First-principles data

1. low-density a-InGaZnO4 (ρ = 5.53 g/cm³), Zn atom (neighbours O at 1.91, 1.91, 1.93 and 2.09 Å; nearest metal Zn at 2.87 Å; 2.53 Å from the defect) at interstitial H (charge 0; as H on metal; nearest metals Zn at 1.8 Å, In at 2.4 Å, Zn at 2.5 Å, In at 2.9 Å and Ga at 3.2 Å): HSE06 on r²SCAN geometries (remark: a learned potential made the glass; the isotropic part lacks core polarization; this form is never the stable one in HSE06) isotropic ⁶⁷Zn hyperfine coupling -7.7 MHz, principal ⁶⁷Zn hyperfine value (smallest in size) -7.3 MHz, principal ⁶⁷Zn hyperfine value (middle in size) -7.8 MHz, principal ⁶⁷Zn hyperfine value (largest in size) -8.0 MHz